DFT results

formula; symmetry; case; method; minimum Re–N interatomic distance in charge state -1 [angstrom]; Δr(Re) from the lattice site, q = -1 [angstrom]
alpha-Si3N4; P31c; Re on Si's site, on the 6c site with 4 N neighbours at a mean 1.74 Å; r2SCAN; 1.92; 0.42